CCSD(T)//ωB97X-D3(BJ) gives the gas-phase reaction SiH2IOH + H2O → SiH2(OH)2 + HI a ΔH_r(T = 298 K) of -27.3 kJ/mol.

PW6B95-D3(BJ)//ωB97X-D3(BJ) gives the gas-phase protolysis Ni(Me-amd)2 + N2H4 → Ni(Me-amd)(NH2NH) + HMe-amd (HMe-amd: N,N'-dimethylacetamidine, Me-amd: N,N'-dimethylacetamidinate) (remark: the same calculation in ωB97M-V missed its lab check on transition metals' reaction enthalpies) a ΔH_r(T = 298 K) of 36.7 kJ/mol.

ωB97M-V//ωB97X-D3(BJ) gives the gas-phase reaction MoO2Br2 + Si(NH2)4 → MoO2(NH2)Br + SiBr(NH2)3 (second reactant: a molecular model of an amino group; surface modeled: silicon nitride) (remark: not checked against measurements; the pair has a much lower bound form, so the molecule may stay on the site instead) a ΔH_r(T = 298 K) of 3.4 kJ/mol, a molar Gibbs energy change on reaction at 100 °C and a pressure of 1 bar of -6.5 kJ/mol, a molar Gibbs energy change on reaction at 200 °C and a pressure of 1 bar of -9.4 kJ/mol, a molar Gibbs energy change on reaction at 300 °C and a pressure of 1 bar of -12.3 kJ/mol and a molar Gibbs energy change on reaction at 400 °C and a pressure of 1 bar of -15.3 kJ/mol.

ωB97M-V//ωB97X-D3(BJ) predicts that the gas-phase abstraction by F from Al(CH3CH(CH3)O)(CH3)2, giving Al(CH3C(CH3)O)(CH3)2 + HF has a ΔH_r(T = 298 K) of -175.0 kJ/mol, a molar Gibbs energy change on reaction at 100 °C and a pressure of 1 bar of -182.9 kJ/mol, a molar Gibbs energy change on reaction at 200 °C and a pressure of 1 bar of -185.3 kJ/mol, a molar Gibbs energy change on reaction at 300 °C and a pressure of 1 bar of -187.8 kJ/mol and a molar Gibbs energy change on reaction at 400 °C and a pressure of 1 bar of -190.3 kJ/mol.

r²SCAN-D4//ωB97X-D3(BJ) gives the gas-phase abstraction Rh(EtCp)(chd) + F → Rh(cyclo[C(CHCH3)CHCHCHCH])(chd) + HF (chd: 1,3-cyclohexadiene) (remark: the same calculation in ωB97M-V missed its lab check on transition metals' reaction enthalpies) a ΔH_r(T = 298 K) of -209.5 kJ/mol.

PW6B95-D3(BJ)//ωB97X-D3(BJ) predicts that the gas-phase reaction ReF6 + HCl → ReClF5 + HF (remark: the same calculation in ωB97M-V missed its lab check on transition metals' reaction enthalpies; strong spin-orbit coupling is left out) has a ΔH_r(T = 298 K) of 4.2 kJ/mol.

PBE0-D3(BJ)//ωB97X-D3(BJ) gives the gas-phase ligand exchange via proton transfer Zn(C2H5)2 + (CH3)3CNH2 → Zn((CH3)3CNH)(C2H5) + C2H6 a ΔH_r(T = 298 K) of -48.9 kJ/mol.

ωB97M-V//ωB97X-D3(BJ) predicts that the gas-phase reaction MoF5 + N2H4 → Mo(NH2NH)F4 + HF (remark: this method missed its lab check on transition metals' reaction enthalpies) has a ΔH_r(T = 298 K) of -42.5 kJ/mol, a molar Gibbs energy change on reaction at 100 °C and a pressure of 1 bar of -30.5 kJ/mol, a molar Gibbs energy change on reaction at 200 °C and a pressure of 1 bar of -28.0 kJ/mol, a molar Gibbs energy change on reaction at 300 °C and a pressure of 1 bar of -25.9 kJ/mol and a molar Gibbs energy change on reaction at 400 °C and a pressure of 1 bar of -23.9 kJ/mol.